DFT results

Pd2O3 (Cmmm) / optB88-vdW / near-Fermi-level density of states (DOS, window half-width ≈ 0.4 eV): 0.360 states/eV per atom
Hf2Rh2Au (P4/mbm), (101) surface, 10.3 Å film / r2SCAN / work function Φ: 3.7 eV
BaLa3, thin film exposing the (11-20) face, about 11 Å thick, with Eu for the outermost Ba / PBEsol / calculated E_gap: 0.0 eV
La2Cu2GeSn (P-6m2) / HISS / near-Fermi-level density of states (DOS, window half-width ≈ 0.4 eV): 0.246 states/eV per atom
2H-ZnS, tantalum at the zinc position (Ta_Zn), 1 in 18 / r2SCAN (remark: doubtful: the moment doesn't fit the electron count, so bands are partly filled on this k-mesh) / total spin magnetic moment of the cell: 2.75 Bohr magnetons / maximum atom-resolved spin moment: 1.340 Bohr magnetons
CoAuIn (Imma) / PBEsol / calculated E_gap: 0.0 eV
KAg3Te2 (C2/m), (110) surface, 8.6 Å film / PET-OMat-S+D3(BJ) (machine-learned potential) / surface energy σ: 0.5 J/m^2
MgYLuNi9 (R3m) / SevenNet-0 (machine-learned potential) / arithmetic mean of the Voigt and Reuss shear moduli: 51.80 GPa / Hill-averaged Young's modulus: 138.4 GPa / C11: 213.0 GPa / C12: 107.7 GPa / C13: 97.21 GPa / C33: 232.3 GPa
Fe3Sn (Fm-3m) / LDA / formation enthalpy: 0.1 eV atom⁻¹
(110) Ta3Pt4 surface (I4/mmm), 9.5 Å film / HSE06 (remark: doubtful: it includes the strain energy of another functional's geometry) / surface energy σ: 2.1 J/m^2
Ge2Bi2S5 (P-3m1) / LDA / me*: 0.21 m₀
Ba5Al5P (P-6m2), neutral phosphorus-on-aluminum antisite (P_Al) (6-fold site), 44-atom cell, from the pure elements / PBEsol / formation energy: -0.4 eV
VTaO4 (P21/c) / HSE06 / maximum atom-resolved spin moment: 1.671 Bohr magnetons
ZrTaSe4 (P-3m1), sulfur at the selenium position (S_Se) (next to 3 Ta), 1 in 16 / r²SCAN+SOC / near-Fermi-level density of states (DOS, window half-width ≈ 0.4 eV): 0.360 states/eV per atom
Ba4HfSnRu2O12 (R-3m) / N12 / near-Fermi-level density of states (DOS, window half-width ≈ 0.4 eV): 0.306 states/eV per atom / spin polarization near EF: -73.13 % / maximum atom-resolved spin moment: 1.334 Bohr magnetons
LiLaGe2 (Pnma), (001) surface, 21.5 Å film / PBEsol / work function Φ: 3.5 eV